{"formula": "a-InGaZnO4", "case": "reaction Zn-O + CH3OH → Zn-OCH3 + H-O of one molecule with one Zn-O bond, at one 1.97 Å bond picked for a low transition state, with the attacked Zn bonded to 4 O, and the leaving O to 2 Zn and 2 In at angles of 84°, 113° and 166° to the bond, before the molecule comes", "xc": "r2SCAN+rVV10", "remark": "a learned potential made the glass", "net Bader charge of the zinc atom under attack [e]": 1.29, "partial charge (Bader) on the leaving O [e]": -1.28}